{"formula": "2H-WS2", "case": "sheared by +2.4% between the [11-20] and [1-100] axes", "xc": "MVS", "theoretical VBM–CBM gap [eV]": 1.28, "experimental value": "WS2 (P63/mmc): band gap = 1.3 eV (single crystal, p-type)"}
{"formula": "Al7As4Sb3", "sg": "R3, rhombohedral", "case": "uniaxial ε_[0001] = +2.4%, ε_⊥ = 0", "xc": "mTASK", "average electron effective mass [m₀]": 0.32}
{"formula": "La2PAs", "sg": "R-3m, rhombohedral", "xc": "GGA-PBEsol", "unit-cell edge length a [Å]": 4.272, "unit-cell edge length c [Å]": 20.94, "density [g/cc]": 5.776, "average distance from each atom to its closest neighbor [Å]": 3.010}
{"formula": "TiVO4", "sg": "I-4m2, tetragonal", "case": "ε_biax = -1.5% in the (001) plane", "xc": "r²SCAN", "unit-cell edge length a [Å]": 3.697, "unit-cell edge length c [Å]": 9.699, "density [g/cc]": 4.079, "average distance from each atom to its closest neighbor [Å]": 1.899, "shortest bond length from Ti to its first coordination sphere [Å]": 1.906, "distance from titanium to the furthest atom in its first coordination sphere [Å]": 2.024}
{"formula": "BaZnHgGa2", "sg": "Imm2", "xc": "LDA", "formation energy from the elements [eV per atom]": -0.46}
{"formula": "Cu2CoCl4", "sg": "I-42m, tetragonal", "xc": "PBEsol+SOC", "maximum local spin moment [μ_B]": 2.314, "maximum magnitude of the site-projected orbital moment [μ_B]": 0.178}
{"formula": "FeCo3Pd4Ni6", "sg": "Pm, monoclinic", "xc": "HSE", "remark": "doubtful: the cell isn't fully relaxed", "formation energy from the elements [eV per atom]": -0.17}
{"formula": "PdIn3Bi3", "sg": "I4mm, tetragonal", "xc": "GGA-PBEsol", "density [g/cc]": 10.01, "average distance from each atom to its closest neighbor [Å]": 3.114, "unit-cell edge length a [Å]": 3.292, "unit-cell edge length c [Å]": 32.99, "mean distance between the palladium site and the 12 closest atoms [Å]": 3.027}
{"formula": "GaBN2", "sg": "Aem2", "case": "at 4 GPa", "xc": "r²SCAN+rVV10", "remark": "doubtful", "orientationally averaged effective hole mass (harmonic average) [m₀]": 1.000}
{"formula": "Sr2Cu2TiSe5", "sg": "C2/m, monoclinic", "xc": "WC", "density of states N(E) averaged over approximately E_F ± 0.2 eV [states/eV per atom]": 0.232}
{"formula": "Cr3Pt", "sg": "Pm-3m, cubic", "xc": "SevenNet-l3i5 (machine-learned potential)", "bulk modulus K [GPa]": 261}
{"formula": "Ag4SiGeS6", "sg": "P1, triclinic", "case": "uniaxial ε_[100] = +2%, ε_⊥ = 0", "xc": "r²SCAN", "average distance from each atom to its closest neighbor [Å]": 2.276, "shortest bond length from S to its first coordination sphere [Å]": 2.083, "distance from sulfur to the furthest atom in its first coordination sphere [Å]": 2.664}